BiTe2 (P-3m1, no. 164) by r²SCAN, from the Fermi surface → mean plasma frequency in r2SCAN 7.38 eV
LiSc2O3 (P-3m1) by linear response in PBEsol → electron-phonon coupling λ 1.01
NaCu2 (Fd-3m, no. 227) by r²SCAN, for the best-conducting or the mean polarisation (remark: above a zero of ε1 at 0.97 eV that is too damped to count) → energy of the lowest plasmon for the best-conducting or the mean polarisation 8.41 eV
LiGaGe2N4 (Pmn2_1, no. 31) by HSE → volume 10.9 Å³/atom
KBa2Ti2H3O4 (I4/mmm, no. 139) by r²SCAN → largest atomic moment 0.61 μB, magnetisation 0.00 T, size of the spin polarisation at Fermi level 0.00 %, lead of parallel spins over the best other order -9 meV per magnetic atom
Cs2RbTaO4 (R-3, no. 148) by PBE0 → volume 25.9 Å³/atom
ScTe3 (Cmcm, no. 63) by vdW-DF3-opt2 → volume 27.8 Å³/atom
Hf2ZrTa4Nb8 (I4/m, no. 87) by r²SCAN → net magnetic moment 0.00 μB/atom